Calculated properties

Task: estimate the r²SCAN result for zinc monoxide (ZnO) in P63mc, #186 (wurtzite structure, in shear on (11-22) along [11-2-3], other stresses relaxed).
Answer: d(Zn–O) of the most stretched bond at shear strain γ = 15.9% 2.004 Å, d(Zn–O) of the most stretched bond at shear strain γ = 17.5% 2.013 Å, d(Zn–O) of the most stretched bond at shear strain γ = 18.4% 2.021 Å, d(Zn–O) of the most stretched bond at shear strain γ = 19.2% 2.037 Å and d(Zn–O) of the most stretched bond at shear strain γ = 21% 2.206 Å